DFT results

Compound; Symmetry; Method; Remark; Formation energy per atom [eV/atom]; measured
cubic praseodymium hexaboride; Pm-3m; DFT-PBEsol; not the ground state; -0.51; -
rhombohedral AgLiNbO6Ta; R3; DFT-r2SCAN; doubtful: it includes the strain energy of another functional's geometry; -2.43; -
RuSi2; P6/mmm; PET-OMat-S (machine-learned potential); -; 0.26; RuSi2 (phase not stated): formation enthalpy -16 kcal/mol (298 K)
PbCdCl4; P2/m; DFT-PBE; doubtful: it includes the strain energy of another functional's geometry; -1.13; -
Ge2SeTe; R-3m; MACE-MPA-0 (machine-learned potential); -; -0.15; -
Hf4CrCN4; R3m; DFT-PBEsol; -; -1.52; -
tetragonal NbO6Sr2Ti; P4/mmm; DFT (LDA); doubtful: it includes the strain energy of another functional's geometry; -3.46; -
monoclinic Ge4PbSi2Zr; Pm; DFT-r2SCAN; doubtful: it includes the strain energy of another functional's geometry; 0.09; -